Calculated properties

Compound & Symmetry & Case & Method & Remark & Result \\
\hline
monoclinic Ga2O3 & - & In substitutional on Ga (In_Ga), on the 4i site with 6 O neighbours at a mean 2.00 Å, with the pure elements as reservoirs & r²SCAN with HSE06 band edges & not checked against measurements & formation energy with the Fermi level at midgap 0.90 eV; most stable charge state with the Fermi level at midgap 0.00 e \\
zincblende InAs & F-43m & Rh substitutional on In (Rh_In), with the pure elements as reservoirs & hybrid DFT (HSE06) & a lower state may be missing; a hybrid suits this metal reservoir poorly; not checked against measurements & formation energy with the Fermi level at midgap 1.53 eV; most stable charge state with the Fermi level at midgap 1 e; E_f(q = +1, E_F = E_VBM) 1.32 eV; E_f(q = 0, E_F = E_VBM) 1.62 eV \\
GaAl7N8 & Cm & Cl on N's site, an ordered alloy, on the 4b site with 3 Al + 1 Ga neighbours at a mean 1.90 Å, with the pure elements as reservoirs & hybrid DFT (HSE06) & a lower state may be missing; not checked against measurements & formation energy with the Fermi level at midgap 3.35 eV; most stable charge state with the Fermi level at midgap 2 e; E_f(q = +2, E_F = E_VBM) -1.88 eV; E_f(q = 0, E_F = E_VBM) 7.00 eV \\
monoclinic HfZrO4 & P2_1 & Cu substitutional on Hf (Cu_Hf), an ordered alloy, with the pure elements as reservoirs & hybrid DFT (HSE06) & a hybrid suits this metal reservoir poorly; not checked against measurements & formation energy with the Fermi level at midgap 9.07 eV; most stable charge state with the Fermi level at midgap -2 e; E_f(q = +3, E_F = E_VBM) 9.54 eV; E_f(q = +1, E_F = E_VBM) 10.89 eV; E_f(q = -1, E_F = E_VBM) 13.41 eV; E_f(q = -2, E_F = E_VBM) 14.81 eV \\
rhombohedral Pb2ZrTiO6 & R3m & F interstitial (F_i), with the pure elements as reservoirs & r²SCAN with HSE06 band edges & a lower state may be missing; not checked against measurements & formation energy with the Fermi level at midgap -1.50 eV; most stable charge state with the Fermi level at midgap -1 e \\
cuprite (Cu2O) & - & Sr substitutional on Cu (Sr_Cu), with the pure elements as reservoirs & r²SCAN with HSE06 band edges & not converged with the cell's size; not checked against measurements & formation energy with the Fermi level at midgap -2.74 eV; most stable charge state with the Fermi level at midgap 1 e \\
HfSiO4 & I41/amd & P on Hf's site, with the pure elements as reservoirs & hybrid DFT (HSE06) & a hybrid suits this metal reservoir poorly; not checked against measurements & formation energy with the Fermi level at midgap 9.91 eV; most stable charge state with the Fermi level at midgap -1 e; E_f(q = +1, E_F = E_VBM) 7.91 eV; E_f(q = -1, E_F = E_VBM) 13.52 eV; E_f(q = -2, E_F = E_VBM) 19.79 eV; E_f(q = -3, E_F = E_VBM) 26.19 eV \\
ceria (CeO2) & Fm-3m & interstitial Al, with the pure elements as reservoirs & rev-vdW-DF2 with HSE06 band edges & a lower state may be missing; not checked against measurements & formation energy with the Fermi level at midgap -1.92 eV; most stable charge state with the Fermi level at midgap 3 e \\
rhombohedral Sb2Te3 & R-3m & Hf substitutional on Sb (Hf_Sb), with the pure elements as reservoirs & hybrid DFT (HSE06) & an unsure finite-size correction; a hybrid suits this metal reservoir poorly; not checked against measurements & formation energy with the Fermi level at midgap -2.12 eV; most stable charge state with the Fermi level at midgap 1 e; E_f(q = +1, E_F = E_VBM) -2.33 eV \\
diamond-cubic Ge & Fd-3m & substitutional Pb impurity (Pb_Ge), with the pure elements as reservoirs & hybrid DFT (HSE06) & an unsure finite-size correction; not checked against measurements & formation energy with the Fermi level at midgap 0.99 eV; most stable charge state with the Fermi level at midgap 0.00 e; E_f(q = 0, E_F = E_VBM) 0.99 eV \\
β-Si3N4 & P63/m & Au on Si's site, with the pure elements as reservoirs & r²SCAN with HSE06 band edges & not converged with the cell's size; not checked against measurements & formation energy with the Fermi level at midgap 9.06 eV; most stable charge state with the Fermi level at midgap -2 e \\
alpha-quartz SiO2 & - & Al interstitial (Al_i), with the pure elements as reservoirs & r²SCAN with HSE06 band edges & a lower state may be missing; not checked against measurements & formation energy with the Fermi level at midgap 2.39 eV; most stable charge state with the Fermi level at midgap 1 e \\
MgO & Fm-3m & Zr on Mg's site, with the pure elements as reservoirs & rev-vdW-DF2 with HSE06 band edges & not checked against measurements & formation energy with the Fermi level at midgap -0.11 eV; most stable charge state with the Fermi level at midgap 2 e \\
3R-MoS2 & R3m & interstitial Ti, with the pure elements as reservoirs & hybrid DFT (HSE06) & a lower state may be missing; a hybrid suits this metal reservoir poorly; not checked against measurements & formation energy with the Fermi level at midgap -0.10 eV; most stable charge state with the Fermi level at midgap 2 e; E_f(q = +2, E_F = E_VBM) -1.43 eV; E_f(q = +1, E_F = E_VBM) -0.44 eV; E_f(q = 0, E_F = E_VBM) 0.73 eV \\
tetragonal perovskite BaTiO3 & - & Al interstitial (Al_i), with the pure elements as reservoirs & hybrid DFT (HSE06) & the perfect host is probably unstable at 0 K; a lower state may be missing; not checked against measurements & formation energy with the Fermi level at midgap -2.07 eV; most stable charge state with the Fermi level at midgap 3 e; E_f(q = +3, E_F = E_VBM) -7.12 eV \\
ZrO2 & P42/nmc & N on O's site, with the pure elements as reservoirs & r²SCAN with HSE06 band edges & not checked against measurements & formation energy with the Fermi level at midgap 4.54 eV; most stable charge state with the Fermi level at midgap -1 e \\
monoclinic InAl7N8 & Cm & Ag substitutional on In (Ag_In), an ordered alloy, with the pure elements as reservoirs & hybrid DFT (HSE06) & not checked against measurements & formation energy with the Fermi level at midgap 4.34 eV; most stable charge state with the Fermi level at midgap -1 e; E_f(q = +1, E_F = E_VBM) 3.82 eV; E_f(q = 0, E_F = E_VBM) 4.90 eV; E_f(q = -1, E_F = E_VBM) 6.61 eV; E_f(q = -2, E_F = E_VBM) 9.06 eV \\
3C-SiC & F-43m & interstitial Ag, with the pure elements as reservoirs & r²SCAN with HSE06 band edges & a lower state may be missing; not checked against measurements & formation energy with the Fermi level at midgap 9.51 eV; most stable charge state with the Fermi level at midgap 1 e \\
hexagonal La2O3 & - & N interstitial (N_i), in the growth that favours it most, with chemical potentials relative to the elements of -1.03 eV for N & r²SCAN with HSE06 band edges & a lower state may be missing; not checked against measurements & formation energy with the Fermi level at midgap 4.44 eV \\
zincblende AlP & - & Co substitutional on Al (Co_Al), with the pure elements as reservoirs & hybrid DFT (HSE06) & a hybrid suits this metal reservoir poorly; not checked against measurements & formation energy with the Fermi level at midgap 1.45 eV; most stable charge state with the Fermi level at midgap -1 e; E_f(q = +1, E_F = E_VBM) 2.01 eV; E_f(q = 0, E_F = E_VBM) 2.06 eV; E_f(q = -1, E_F = E_VBM) 2.59 eV \\
1T-HfS2 & - & F interstitial (F_i), with the pure elements as reservoirs & rev-vdW-DF2 with HSE06 band edges & a lower state may be missing; not checked against measurements & formation energy with the Fermi level at midgap -2.14 eV; most stable charge state with the Fermi level at midgap -1 e \\
zinc-blende BP & F-43m & Ru on B's site, with the pure elements as reservoirs & hybrid DFT (HSE06) & a hybrid suits this metal reservoir poorly; not checked against measurements & formation energy with the Fermi level at midgap 2.70 eV; most stable charge state with the Fermi level at midgap 1 e; E_f(q = +1, E_F = E_VBM) 1.72 eV; E_f(q = 0, E_F = E_VBM) 2.88 eV; E_f(q = -1, E_F = E_VBM) 4.52 eV \\
cubic GaP & - & Fe interstitial (Fe_i), with the pure elements as reservoirs & rev-vdW-DF2 with HSE06 band edges & a lower state may be missing; not checked against measurements & formation energy with the Fermi level at midgap 2.65 eV; most stable charge state with the Fermi level at midgap 1 e \\
zinc-blende GaSb & F-43m & Si on Ga's site, with the pure elements as reservoirs & rev-vdW-DF2 with HSE06 band edges & an unsure finite-size correction; not checked against measurements & formation energy with the Fermi level at midgap 1.03 eV; most stable charge state with the Fermi level at midgap 1 e \\